Calculated properties

When B in place of one Al atom 2.1 Å below the Al/Ru-terminated RuAl(110) surface is calculated with RPBE on rescaled rev-vdW-DF2 geometries (remark: the same calculation in rev-vdW-DF2 missed its lab check on pure metals), the B-on-Al defect formation energy E_f (chemical potentials: gas-phase BH3 − 3/2 H2 for B, elemental solid for Al) is 1.03 eV and the segregation energy relative to the equivalent site 4.2 Å below the surface (negative if this site is favored) is -0.17 eV.
We ran BEEF-vdW on rescaled rev-vdW-DF2 geometries on Cu in place of one Rh atom 2.2 Å below the Rh(111) surface (remark: the same calculation in rev-vdW-DF2 missed its lab check on pure metals) and found that its substitution energy of Cu for Rh relative to bulk Cu and bulk Rh is 0.24 eV and its segregation energy relative to the equivalent site 4.3 Å below the surface (negative if this site is favored) is -0.22 eV.
When Hf substituting for one Ir atom 4.6 Å beneath the stepped Ir(211) surface is calculated with BEEF-vdW on rescaled rev-vdW-DF2 geometries (remark: the same calculation in rev-vdW-DF2 missed its lab check on pure metals), the substitution energy of Hf for Ir relative to bulk Hf and bulk Ir is -2.23 eV.
When the F_Al defect in the topmost plane of the Al-terminated (110) surface of Al3Ti (F displaced from the lattice site after relaxation) is calculated with rev-vdW-DF2 (remark: this method missed its lab check on pure metals), the reaction energy for substituting F for Al, consuming HF(g) and yielding ½ H2(g) and Al(s) is -0.57 eV and the segregation energy relative to the equivalent site 5.4 Å below the surface (negative if this site is favored) is -2.57 eV.
We ran r²SCAN+rVV10 on rescaled rev-vdW-DF2 geometries on one S atom filling a single Sc vacancy 2.6 Å beneath the Al/Sc-terminated (111) facet of Al3Sc (S displaced from the lattice site after relaxation) (remark: the same calculation in rev-vdW-DF2 missed its lab check on pure metals) and found that its incorporation energy of S in place of Sc (vs. gaseous H2S less H2 for S, crystalline Sc for the removed atom) is 1.94 eV and its segregation energy relative to the equivalent site 4.9 Å below the surface (negative if this site is favored) is -0.86 eV.
We ran rev-vdW-DF2 on the Ge_Si defect in the topmost plane of the Si-terminated (111) surface of CoSi2 (remark: this method missed its lab check on pure metals; the thin clean slab is slightly more stable with its upper planes slid) and found that its substitution energy of Ge for Si relative to bulk Ge and bulk Si is -0.02 eV and its segregation energy relative to the equivalent site 6.1 Å below the surface (negative if this site is favored) is -0.71 eV.
We ran rev-vdW-DF2 on C in place of one Si atom in the top plane of the Si-terminated NbSi2(10-12) surface (C relaxes off the site) (remark: this method missed its lab check on pure metals) and found that its energy cost of replacing one silicon atom by carbon, relative to gaseous CH4 less 2 H2 and to solid silicon is 3.03 eV and its segregation energy relative to the equivalent site 4.1 Å below the surface (negative if this site is favored) is -1.14 eV.
When F substituting for one Ru atom 3.9 Å beneath the stepped Ru(10-15) surface is calculated with BEEF-vdW on rescaled rev-vdW-DF2 geometries (remark: the same calculation in rev-vdW-DF2 missed its lab check on pure metals), the reaction energy for substituting F for Ru, consuming HF(g) and yielding ½ H2(g) and Ru(s) is 4.34 eV.
When S_Mo in Mo(110) (site depth 4.4 Å) is calculated with r²SCAN+rVV10 on rescaled rev-vdW-DF2 geometries (remark: the same calculation in rev-vdW-DF2 missed its lab check on pure metals), the incorporation energy of S in place of Mo (vs. gaseous H2S less H2 for S, crystalline Mo for the removed atom) is 1.35 eV.
We ran rev-vdW-DF2 on the (100) face of copper with one silicon atom incorporated substitutionally in its first atomic layer (remark: this method missed its lab check on pure metals) and found that its substitution energy of Si for Cu relative to bulk Si and bulk Cu is -0.43 eV and its segregation energy relative to the equivalent site 5.4 Å below the surface (negative if this site is favored) is -0.16 eV.
When a single S_Si defect in the first atomic layer of Ni/Si-terminated NiSi(111) (c > a > b cell setting) is calculated with r²SCAN+rVV10 on rescaled rev-vdW-DF2 geometries (remark: the same calculation in rev-vdW-DF2 missed its lab check on pure metals), the incorporation energy of S in place of Si (vs. gaseous H2S less H2 for S, crystalline Si for the removed atom) is -0.69 eV and the segregation energy relative to the equivalent site 4.9 Å below the surface (negative if this site is favored) is -1.70 eV.
When substitutional O on one Si site 1.4 Å below the Si-terminated NiSi2(111) surface (O displaced from the lattice site after relaxation) is calculated with BEEF-vdW on rescaled rev-vdW-DF2 geometries (remark: the same calculation in rev-vdW-DF2 missed its lab check on pure metals; metastable, as the impurity lies lower away from the site), the incorporation energy of O in place of Si (vs. gaseous H2O less H2 for O, crystalline Si for the removed atom) is 1.66 eV and the segregation energy relative to the equivalent site 4.6 Å below the surface (negative if this site is favored) is 0.05 eV.